| formula | symmetry | system | functional | remark | result |
|---|---|---|---|---|---|
| gaseous CoH | - | name: cobalt monohydride | binary-encounter-Bethe (BEB) theory on Hartree-Fock orbitals with an ωB97M-V threshold | not checked against measurements; Hartree-Fock's electronic state may differ from DFT's | peak total electron-impact ionisation cross-section 4.08 Å²; electron energy at the ionization cross section maximum 60 eV |
| 4H-SiC | P63mc | interstitial N next to interstitial O, in its lowest form at each charge | HSE06 hybrid DFT | not checked against measurements | lowest principal elastic dipole moment at charge +2 and E_F = E_v (positive sign: defect expands the lattice) 12.5 eV; second-largest principal value of the elastic dipole tensor P_ij at q = +2 with the Fermi level at the valence band edge (positive sign for expansion) 13.5 eV; largest principal value of the elastic dipole tensor in charge state +2 with the Fermi level at the VBM (positive for lattice expansion) 47.7 eV |
| F-43m GaAs containing 3.4×10²⁰ cm⁻³ of N_As defects (1.56% of As sites) | - | ordered neutral dopants, r2SCAN lattice parameters of the pristine host, site symmetry -43m | r2SCAN meta-GGA | not checked against measurements | ⟨d_NN⟩ around N 2.083 Å; N offset from the regular lattice position 0.00 Å; average distance from the original host atom to its nearest neighbors before substitution 2.454 Å |
| Ru thermal ALD on Ru(0001) with Ru(CO)₅ as the precursor and H₂O as the co-reactant | - | doses: 10 Pa for 2 s then 100 Pa for 10 s, with 5 s purges | a mean-field microkinetic model on RPBE//rev-vdW-DF2 (worse than guessing on published processes) | this model missed its lab check; the model has no sink for the precursor's carbon, so any that stays limits growth; unlimited, CVD-like growth from an endless supply of gas | net number of Ru atoms deposited per unit area per cycle at 100 °C 770 atoms/nm²; net number of Ru atoms deposited per unit area per cycle at 200 °C 130000 atoms/nm²; net number of Ru atoms deposited per unit area per cycle at 300 °C 140000 atoms/nm²; net number of Ru atoms deposited per unit area per cycle at 400 °C 130000 atoms/nm² |
| ZrO₂ in the antipolar Pbca phase with Sn substituting on 6.25% of cation sites and uncompensated V_O on 1.56% of O sites | - | zero external stress, random alloy modelled by one Zr₃₀Sn₂O₆₃ SQS | HSE06 on r²SCAN+rVV10 geometries | not checked against measurements | energy relative to the polar orthorhombic Pca2_1 phase 0.2 meV per formula unit |
| single interstitial Ir atom in a-Ta₇₅Si₂₅ | - | initial guess: largest voids, structure relaxed, mean across sites | RPBE on r²SCAN geometries | not checked against measurements; a learned potential made the glass | solution energy referenced to bulk Ir -0.18 eV |
| gaseous BH2Et | - | - | PBE0-D3(BJ) | - | dipole moment 0.71 D; HOMO level -8.78 eV; calculated E_gap (HOMO-LUMO) 7.53 eV; zero-point vibrational energy (ZPVE) 221.7 kJ/mol; standard absolute molar entropy, 298 K 282 J/(mol K); wavenumber of the strongest IR-active mode in the harmonic approximation 2637 1/cm |
| diamond cubic Si | - | V_Si–Ge_Si pair, charge -1, spin 3/2, about C3v symmetry, nucleus: Si with 3 Si at 2.35 to 2.37 Å and 1 Ge at 2.44 Å, 4.37 Å from the atom with the most spin, mean of 3 alike | PBEsol on HSE06 geometries | the ground state is unsure | spin density integrated over the atom's Voronoi cell 0.066 electrons |
| OH-terminated amorphous Al₂O₃ (7.2 OH nm⁻²) | - | reaction O-H* + AlMe3 → O-AlMe2* + CH4 (AlMe3 = trimethylaluminium) at a full inhibitor layer of acetic acid (bound by AcOH + OH* → C2H3O2* + H2O; 5.4 per nm²), less one molecule per cell,, 1.11 nm² periodic slab, gas held at 10 Pa | transition-state theory on HSE06-D3(BJ)//r²SCAN+rVV10 | not checked against measurements; an unconfirmed saddle; one patch of a glass that a learned potential made; the reference layer relaxed to a lower form; the slab has a lower form; with estimated vibrations | Arrhenius activation energy E_a with the adsorbed state as initial state, T = 250 °C 1.08 eV; log10 of the forward rate constant from the adsorbed state (s⁻¹) at 250 °C 2.7; base-10 logarithm of the reverse rate coefficient in s⁻¹ at 250 °C -7.2; log10 of the fraction of impinging molecules that react at 250 °C -2.7 |
| NH₂/NH-terminated β-Si₃N₄(101̄0) (4.5 NH₂/nm², 4.5 NH/nm²) | - | etch step (*N)3Si(NH2) + H2O(g) → (*N)2Si(NH2)(OH) + *NH (H2O breaking the Si-N back bond), 1.32 nm² supercell | r²SCAN+rVV10 | not checked against measurements | energy of adsorption before reaction (negative = favourable) -0.61 eV; reaction energy ΔE at the best site identified (product minus isolated reactants) -0.54 eV |
| Si0.5Ge0.5(100)-(2×1), with one H on each dimer atom | - | Cl atom (bonded to Si of the surface) of reacted ClF3 (split into Cl (on Si) and 3 × F (on Si)), coverage 0.82 per nm² | HSE06 ΔSCF on r²SCAN+rVV10 geometries | one random arrangement of the alloy; other products may be lower | BE(Cl 2p3/2) relative to E_vac of the surface prior to adsorption (single-line experimental calibration) 203.70 eV |
| isolated neutral Hf–Os atom pair | - | lowest state found, E_int/V_nn, with V_nn the nuclear repulsion energy | scalar-relativistic r²SCAN | not checked against measurements | screening function of the repulsive pair potential at 1 Å 0.00334 |
| gaseous SnOI2⁺ | - | doublet, cation of: diiodooxotin | ωB97X-D3(BJ) | - | d(Sn–O) 1.940 Å; centre-to-ligand Sn–I distance 2.535 Å; I-Sn-I bond angle 131 degrees; I–Sn–O valence angle 115 degrees |
| gaseous TaF5(NHMe2) | - | name: (dimethylamine)pentafluorotantalum | ωB97M-V//ωB97X-D3(BJ) | - | N 2p contribution to the orbital from which the electron is removed in vertical ionisation 52 %; H 1s contribution to the orbital from which the electron is removed in vertical ionisation 19 %; C 2p contribution to the orbital from which the electron is removed in vertical ionisation 12 %; F 2p contribution to the orbital from which the electron is removed in vertical ionisation 9 %; RMS radius of the orbital vacated by vertical ionization 1.8 Å |
| TaC | No. 225 | Cuᵢ | RPBE on r²SCAN geometries | not checked against measurements | solution energy of Cu relative to bulk Cu 6.43 eV |
| ordered Ge₀.₂₅Si₀.₇₅ | No. 115 | Mn_Si, ordered alloy, Wyckoff position 2g with 2 Si and 2 Ge neighbors at an average distance of 2.38 Å | DD-RSH-CAM | this method missed its lab check | lowest thermodynamically stable charge state -1 e |